Q: What does hybrid DFT (HSE06) give for a molecule of N2 occupying an interstice of a low-density amorphous InGaZnO4 network (mass density 5.53 g/cm³) (at a site beside a void where it rests at charge 0 as an N2 molecule, with N bonded to no metal, and N bonded to no metal, Fermi level at the conduction band minimum, against N2 gas) (remark: a learned potential made the glass; not checked against measurements; without dispersion; one site in one model)?
A: The formation energy (charge 0) is 1.34 eV.

Q: What does PBE0-D3(BJ)//ωB97X-D3(BJ) give for Zn(NH2)(g) + e⁻ → Zn(g) + NH2⁻(g) (remark: not checked against measurements)?
A: The thermochemical threshold energy at 0 K is 0.51 eV.

Task: estimate the DFT (r2SCAN) result for Na_i diffusion in hexagonal WC (P-6m2).
Answer: Bader charge of Na (at the transition state) 0.74 e, magnetic moment of Na (at the transition state) 0.0 μB, relaxation volume (at the transition state) 14.4 Å³, shortest Na-W distance (at the transition state) 2.05 Å and shortest Na-C distance (at the transition state) 2.24 Å

Q: What does RPBE on rescaled r2SCAN geometries give for a freestanding nanowire (growth direction [110], diameter 0.96 nm) of tetragonal NbAs (I41md) (20 atoms per repeat, as Nb10As10, 300 K, current along the wire) (remark: not checked against measurements; partly reconstructed from the ideal cut)?
A: The ballistic conductance (Fermi level shifted by -0.2 eV) is 3.46 G₀, the ballistic conductance (Fermi level shifted by -0.1 eV) is 3.18 G₀, the ballistic conductance (Fermi level shifted by +0.1 eV) is 3.73 G₀ and the ballistic conductance (Fermi level shifted by +0.2 eV) is 3.91 G₀.

Task: estimate the ωB97M-V//ωB97X-D3(BJ) result for the gas-phase dissociative ionization e⁻ + [GaH3]2 → GaH3⁺ (as loosely held pieces) + GaH3 + 2 e⁻ (remark: not checked against measurements).
Answer: thermochemical threshold energy at 0 K 11.22 eV

Task: estimate the r2SCAN+rVV10 result for single Hf atom on freestanding monolayer h-BN with one N vacancy (at the transition state for passing through) (remark: the highest hop lies on one face, not in the crossing).
Answer: height above the sheet's mid-plane 1.21 Å, Bader charge of Hf 1.75 e, Hirshfeld moment of Hf 0.17 μB, net spin moment 1 μB, shortest Hf-N distance 2.04 Å and shortest Hf-B distance 2.15 Å

Q: What does BEEF-vdW on rescaled rev-vdW-DF2 geometries give for I_Si in ZrSi2(021) (Si-terminated, top-plane site) (axes c < a < b, I relaxes off the site) (remark: the same calculation in rev-vdW-DF2 missed its lab check on pure metals)?
A: The substitution energy (I taken from gaseous HI minus ½ H2, Si returned to solid Si) is -1.91 eV and the segregation energy (from the like site 5.6 Å deep, negative if this site is favored) is -5.16 eV.

Task: estimate the optB88-vdW//r2SCAN+rVV10 result for an inhibitor layer of acetic acid (bound by AcOH → C2H3O2* + ½ H2) on clean Cu(111) (1.48 nm² cell) (remark: r2SCAN+rVV10 missed its lab check on layers' densities and losses).
Answer: reaction energy per added molecule (from 4.7 to 5.4 per nm²) -0.74 eV, reaction energy per added molecule (from 5.4 to 6.1 per nm²) -0.86 eV, reaction energy per added molecule (from 6.1 to 6.7 per nm²) -0.53 eV and reaction energy per added molecule (from 6.7 to 7.4 per nm²) 0.62 eV